DFT results

compound  symmetry  case  measured  functional  remark  calculated band gap [eV]
wurtzite GaN  P63mc  +2% uniaxial strain along [1-100], other dimensions held  unstrained GaN (hexagonal, P63mc): band gap = 3.4 eV  PBE0@PBE  -  3.67
rhombohedral HfSiC<sub>2</sub>  #160  [11-20]–[1-100] shear strain: +3.38%  -  HSE06@PBE  doubtful: the k-points may have missed a band edge, or a crossing of bands  1.94
monoclinic ordered AlAs<sub>0.25</sub>Sb<sub>0.75</sub>  #8  under biaxial strain of +1.5% in the (010) plane  -  PBE0  -  1.97
orthorhombic InB<sub>3</sub>Sb<sub>4</sub>  #25  -  -  GGA-PBE  -  0.00
rhombohedral Os<sub>2</sub>CdZn<sub>4</sub>Ga  #166  P = 4 GPa  -  DFT-LDA  -  0.00
orthorhombic TiTaSi<sub>4</sub>  #22  under biaxial strain of -2% in the (010) plane  -  GGA-PBEsol  -  0.00
GeSi3O8  P3  +0.8% uniaxial strain along [0001]  -  HSE06+D3(BJ)  -  6.59
tetragonal SrRuO<sub>3</sub>  #140  uniaxial [110] strain of +2%  unstrained SrRuO3 (Pnma): band gap = 0 eV (a metal, no gap)  PW91  -  0.00
trigonal H<sub>2</sub>Sb<sub>2</sub>HfO<sub>6</sub>  #164  P = 6 GPa  -  GW (G0W0@PBE)  -  4.12
1T-SnSe<sub>2</sub>  #164  [11-20]–[1-100] shear strain: +4.5%  unstrained SnSe2 (CdI2 type (C6), P-3m1): band gap = 1.0 eV (indirect)  r2SCAN+rVV10  -  0.40
tetragonal Li<sub>2</sub>PdH<sub>4</sub>  #139  -  -  GGA-PBE  -  1.35
Ni2In-type Rb<sub>2</sub>S  -  -  -  PW91  -  1.90
tetragonal SrFe<sub>2</sub>SnO<sub>6</sub>  #123  P = 8 GPa  -  GGA-PBEsol  -  0.00
monoclinic PbTeO<sub>3</sub>  #11  -  -  WC  -  2.46
tetragonal Sr<sub>3</sub>HfMn<sub>2</sub>O<sub>9</sub>  #99  -  -  LDA+U  -  0.00
rhombohedral BiOF  #166  under biaxial strain of -3.6% in the (0001) plane  unstrained BiOF (P4/nmm): band gap = 3.4 eV  GW (G0W0@PBE)  -  3.94